Computed values

GGA-PBE run on LiMnAsO4 (space group Pnma) (remark: not the ground state) finished: longest As bond length in the first coordination shell = 1.733 Å
revTPSS run on Al6Cu2Mn3Pt (space group P2/m), pressure: 4.5 GPa finished: net spin moment = 0.53 μ_B/atom